Computed values

Nb2TaSb (P42/mmc) by DFT-r2SCAN → orbital-resolved DOS at EF for Ta 5d (eV⁻¹ per Ta atom) 0.40, orbital-resolved DOS at EF for Nb 4d (eV⁻¹ per Nb atom) 0.40, orbital-resolved DOS at EF for Sb 5s (eV⁻¹ per Sb atom) 0.005, orbital-resolved DOS at EF for Sb 5p (eV⁻¹ per Sb atom) 0.024
Zn9Au2Ag3 (C2/m) by DFT-r2SCAN → orbital-resolved DOS at EF for Ag 4d (eV⁻¹ per Ag atom) 0.036, orbital-resolved DOS at EF for Au 5d (eV⁻¹ per Au atom) 0.054, orbital-resolved DOS at EF for Zn 3d (eV⁻¹ per Zn atom) 0.005
Ga3Mo2Zr4C3 (C2/c) by DFT-r2SCAN → orbital-resolved DOS at EF for Zr 4d (eV⁻¹ per Zr atom) 0.44, orbital-resolved DOS at EF for Mo 4d (eV⁻¹ per Mo atom) 0.59, orbital-resolved DOS at EF for Ga 4s (eV⁻¹ per Ga atom) 0.014, orbital-resolved DOS at EF for Ga 4p (eV⁻¹ per Ga atom) 0.16, orbital-resolved DOS at EF for C 2p (eV⁻¹ per C atom) 0.066
Al3CrHf2 (R-3m) by DFT-r2SCAN → orbital-resolved DOS at EF for Hf 5d (eV⁻¹ per Hf atom) 0.82, orbital-resolved DOS at EF for Cr 3d (eV⁻¹ per Cr atom) 0.95, orbital-resolved DOS at EF for Al 3p (eV⁻¹ per Al atom) 0.20
CoNi5Se12 (C2/m) by r2SCAN+rVV10 → orbital-resolved DOS at EF for Ni 3d (eV⁻¹ per Ni atom) 0.25, orbital-resolved DOS at EF for Co 3d (eV⁻¹ per Co atom) 0.24, orbital-resolved DOS at EF for Se 4p (eV⁻¹ per Se atom) 0.29
Sc7Ru2Te2 (Imm2) by DFT-r2SCAN → orbital-resolved DOS at EF for Sc 3d (eV⁻¹ per Sc atom) 0.60, orbital-resolved DOS at EF for Ru 4d (eV⁻¹ per Ru atom) 0.27, orbital-resolved DOS at EF for Te 5s (eV⁻¹ per Te atom) 0.007, orbital-resolved DOS at EF for Te 5p (eV⁻¹ per Te atom) 0.070
Au4InSnSb2 (I4/mmm) by DFT-r2SCAN → orbital-resolved DOS at EF for Sb 5p (eV⁻¹ per Sb atom) 0.59
YbMn2Ge2 (I4/mmm) by DFT-r2SCAN → orbital-resolved DOS at EF for Yb 5d (eV⁻¹ per Yb atom) 0.18, orbital-resolved DOS at EF for Yb 4f (eV⁻¹ per Yb atom) 0.76, orbital-resolved DOS at EF for Mn 3d (eV⁻¹ per Mn atom) 0.48, orbital-resolved DOS at EF for Ge 4s (eV⁻¹ per Ge atom) 0.023, orbital-resolved DOS at EF for Ge 4p (eV⁻¹ per Ge atom) 0.15